First-principles data

At the transition-state theory on r2SCAN+rVV10 level, the reaction Hf(NMe2)4 → Hf(NMe2)3* + NMe2* (Hf(NMe2)4 = tetrakis(dimethylamido)hafnium) at a full inhibitor layer of trichloro(propyl)silane (bound by Si(nPr)Cl3 → SiC3H7Cl2* + Cl*; 2.0 per nm²) on bare Cu(111) surface (surface cell area 1.48 nm², p = 10 Pa) (remark: not checked against measurements; the inhibitors move aside, over an unknown barrier; with estimated vibrations) shows a log10 of the prefactor of the reaction from the adsorbed state in s⁻¹ at 250 °C of 9.9 and a decadic logarithm of the rate coefficient in s⁻¹ for reaction out of the adsorbed state at 250 °C of 1.4.
At the transition-state theory on r2SCAN+rVV10 level, the reaction [C4H9O3P]H* + MoOCl4 → [C4H9O3P]MoOCl3* + HCl at a full inhibitor layer of butylphosphonic acid (bound by BuPO3H2 → PC4H10O3* + ½ H2; 5.9 per nm²), less one molecule per cell, on bare Mo(110) surface (surface cell area 1.54 nm², p = 10 Pa) (remark: not checked against measurements; each molecule is taken to wait as the bound ion; from a constrained structure, not a true saddle; its electronic state is in doubt; the adsorbed precursor is ionized, so this holds only at about one per cell; the reference layer relaxed to a lower form; with estimated vibrations) shows a log10 of the prefactor of the reaction from the adsorbed state in s⁻¹ at 400 °C of 12.2 and a decadic logarithm of the rate coefficient in s⁻¹ for reaction out of the adsorbed state at 400 °C of -12.7.
At the transition-state theory on r2SCAN+rVV10 level, the reaction Mo(cht)(CO)3 → C10H7MoO3* + H* (by C-H scission; Mo(cht)(CO)3 = tricarbonyl(cycloheptatriene)molybdenum) at a full inhibitor layer of acetylacetone (enol) (bound by Hacac → C5H7O2* + ½ H2; 2.7 per nm²) on bare W(110) surface (surface cell area 1.48 nm², p = 10 Pa) (remark: not checked against measurements; with estimated vibrations) shows a log10 of the prefactor of the reaction from the adsorbed state in s⁻¹ at 250 °C of 9.4 and a decadic logarithm of the rate coefficient in s⁻¹ for reaction out of the adsorbed state at 250 °C of -15.4.
At the transition-state theory on r2SCAN+rVV10 level, the reaction [C4H10O2Si]H* + Ru(EtCp)2 → [C4H10O2Si]Ru(EtCp)* + EtCpH (Ru(EtCp)2 = bis(ethylcyclopentadienyl)ruthenium) at a full inhibitor layer of butyltrihydroxysilane (bound by Si(nBu)(OH)3 + H* → SiC4H11O2* + H2O; 2.8 per nm²), less one molecule per cell, on amorphous SiO$_{2}$ with 4.1 OH per 100 Å² of surface (surface cell area 1.45 nm², p = 10 Pa) (remark: not checked against measurements; an unconfirmed saddle; one patch of a glass that a learned potential made; the slab has a lower form; with estimated vibrations) shows a log10 of the prefactor of the reaction from the adsorbed state in s⁻¹ at 250 °C of 11.1 and a decadic logarithm of the rate coefficient in s⁻¹ for reaction out of the adsorbed state at 250 °C of -8.9.
At the transition-state theory on r2SCAN+rVV10 level, the reaction Ru(PhEt)(Et-chd) → Ru(PhEt)* + Et-chd (Ru(PhEt)(Et-chd) = (1-ethyl-1,4-cyclohexadiene)(ethylbenzene)ruthenium) on amorphous HfO2 with 6.7 OH per nm² (1.19 nm² cell, gas at 10 Pa) (remark: this method missed its lab check on sticking probabilities; a higher saddle may lie on the way; a lower path may exist; a structure isn't fully relaxed; crowded by its periodic images; one patch of a glass that a learned potential made; the saddle may be that of another motion; with estimated vibrations) shows a log10 of the prefactor of the reaction from the adsorbed state in s⁻¹ at 250 °C of 12.2 and a decadic logarithm of the rate coefficient in s⁻¹ for reaction out of the adsorbed state at 250 °C of -12.4.
According to transition-state theory on r2SCAN+rVV10, the reaction SiMe3(NMe2) → SiMe3* + NMe2* (SiMe3(NMe2) = (dimethylamino)trimethylsilane) on amorphous WO$_{3}$ with 4.1 OH/nm² (model of the native oxide on W) (surface cell area 1.46 nm², p = 10 Pa) (remark: this method missed its lab check on sticking probabilities; one patch of a glass that a learned potential made; with estimated vibrations) has a log10 of the prefactor of the reaction from the adsorbed state in s⁻¹ at 250 °C of 14.2 and a decadic logarithm of the rate coefficient in s⁻¹ for reaction out of the adsorbed state at 250 °C of 4.7.
According to transition-state theory on r2SCAN+rVV10, the reaction [I]* + Hf(NMe2)4 → NMe2* + [I]Hf(NMe2)3 (Hf(NMe2)4 = tetrakis(dimethylamido)hafnium) at a full inhibitor layer of iodoethane (bound by EtI → C2H4* + I* + ½ H2; 2.5 per nm²) on bare Ru(0001) surface (surface cell area 1.57 nm², p = 10 Pa) (remark: not checked against measurements; from a constrained structure, not a true saddle; the products lie above the transition state; with estimated vibrations) has a log10 of the prefactor of the reaction from the adsorbed state in s⁻¹ at 250 °C of 8.6 and a decadic logarithm of the rate coefficient in s⁻¹ for reaction out of the adsorbed state at 250 °C of -7.4.
At the transition-state theory on r2SCAN+rVV10 level, the reaction RuCpEt(CO)2 → Ru(C5H5)(CO)2* + Et* (RuCpEt(CO)2 = dicarbonyl(cyclopentadienyl)(ethyl)ruthenium) on monoclinic ZrO$_{2}$($\bar{1}$11), hydroxylated (4.5 bridging OH per nm²) (surface cell area 1.33 nm², p = 10 Pa) (remark: this method missed its lab check on sticking probabilities; a higher saddle may lie on the way; a lower path may exist; the saddle covers only part of the step; with estimated vibrations) shows a log10 of the prefactor of the reaction from the adsorbed state in s⁻¹ at 250 °C of 13.5 and a decadic logarithm of the rate coefficient in s⁻¹ for reaction out of the adsorbed state at 250 °C of -5.2.
At the transition-state theory on r2SCAN+rVV10 level, the reaction [C6H5N]H* + Hf(NMe2)4 → [C6H5N]Hf(NMe2)3* + HNMe2 (Hf(NMe2)4 = tetrakis(dimethylamido)hafnium) at a full inhibitor layer of aniline (bound by aniline + OH* → C6H6N* + H2O; 3.8 per nm²) on OH-terminated disordered RuO$_{2}$ layer on Ru(0001) at 3.8 OH/nm², modelling native ruthenium oxide (surface cell area 1.57 nm², p = 10 Pa) (remark: not checked against measurements; a higher saddle may lie on the way; an unconfirmed saddle; one patch of a glass that a learned potential made; with estimated vibrations) shows a log10 of the prefactor of the reaction from the adsorbed state in s⁻¹ at 250 °C of 10.0.
At the transition-state theory on r2SCAN+rVV10 level, the reaction Ru(tmm)(CO)3 → Ru(tmm)(CO)2* + CO (Ru(tmm)(CO)3 = tricarbonyl(trimethylenemethane)ruthenium) at a full inhibitor layer of (dimethylamino)trimethylsilane (bound by SiMe3(NMe2) + H* → SiC3H9* + C2H7N; 3.4 per nm²) on amorphous TiO$_{2}$ with 4.1 OH per 100 Å² of surface (surface cell area 1.46 nm², p = 10 Pa) (remark: not checked against measurements; a higher saddle may lie on the way; an unconfirmed saddle; one patch of a glass that a learned potential made; with estimated vibrations) shows a log10 of the prefactor of the reaction from the adsorbed state in s⁻¹ at 250 °C of 12.7.
According to transition-state theory on r2SCAN+rVV10, the reaction [CH3O]* + RuCp2 → C5H5* + [CH3O]Ru(C5H5)* (RuCp2 = bis(cyclopentadienyl)ruthenium) at a full inhibitor layer of trimethoxy(propyl)silane (bound by Si(nPr)(OMe)3 → SiC5H13O2* + CH3O*; 1.7 per nm²), less one molecule per cell, on pristine TiN(100) (surface cell area 1.78 nm², p = 10 Pa) (remark: not checked against measurements; from a constrained structure, not a true saddle; the constraint may raise the top; with estimated vibrations) has a log10 of the prefactor of the reaction from the adsorbed state in s⁻¹ at 250 °C of 12.8 and a decadic logarithm of the rate coefficient in s⁻¹ for reaction out of the adsorbed state at 250 °C of -23.1.
According to transition-state theory on r2SCAN+rVV10, the reaction Mo(cht)(CO)3 → Mo(cht)(CO)2* + CO (Mo(cht)(CO)3 = tricarbonyl(cycloheptatriene)molybdenum) at a full inhibitor layer of acetylacetone (enol) (bound by Hacac + OH* → C5H7O2* + H2O; 3.6 per nm²) on amorphous Al$_{2}$O$_{3}$ with 7.2 OH per 100 Å² of surface (surface cell area 1.11 nm², p = 10 Pa) (remark: not checked against measurements; a surface atom is drawn up, over an unknown barrier; an unconfirmed saddle; one patch of a glass that a learned potential made; the slab has a lower form; with estimated vibrations) has a log10 of the prefactor of the reaction from the adsorbed state in s⁻¹ at 250 °C of 11.8 and a decadic logarithm of the rate coefficient in s⁻¹ for reaction out of the adsorbed state at 250 °C of -14.1.